Calculated properties

compound; space group; system; method; remark; formation enthalpy [eV atom⁻¹]
ordered InP0.25As0.75; I2_12_12_1, No. 24; -; PW91; doubtful: it includes the strain energy of another functional's geometry; -0.23
Ge2SiZr; P3m1, No. 156; -; PBEsol; -; 0.32
ordered YMg1.5Zn2.5; Amm2, No. 38; -; r2SCAN; -; -0.17
AlIn2O6Sc; R3, No. 146; R3 configuration, 46% heteroatomic pairs; PBEsol; -; -2.44
C2SiW; P3m1, No. 156; -; PET-OMat-S (machine-learned potential); -; 0.23
CrErSi3; P6_3/mmc, No. 194; -; PBE; -; -0.43
InGaPSb; Pmm2; -; PBE; -; -0.16
Nb2AsP; Cm; -; PBE; -; -0.86